Computed values

| Compound | Symmetry | Case | Functional | Result |
|---|---|---|---|---|
| NbCrB₃ | No. 38 | superlattice with a 1 + 1 repeat | SevenNet-l3i5 (machine-learned potential) | formation energy -0.53 eV per atom |
| WV₄Al | No. 216 | - | AM05 | mean density of states in a window of roughly ±0.4 eV centred on E_F 1.230 states/eV per atom |